According to hybrid DFT (HSE06), the vacancy-Sc pair (VO–ScHf) in monoclinic hafnium oxide (charge +2, spin 1/2, on the O site with 3 Hf at a mean 2.08 Å, about C1 symmetry, nucleus: Hf with 7 O at 2.03 to 2.23 Å, 2.19 Å from the atom with the most spin) (remark: the isotropic part lacks core polarization) has a principal component of A(¹⁷⁷Hf) with the smallest absolute value of -11.8 MHz, a ¹⁷⁷Hf HFC principal value A_ii (second largest in magnitude) of -12.5 MHz and a ¹⁷⁷Hf principal hyperfine coupling constant (largest in magnitude) of -13.3 MHz.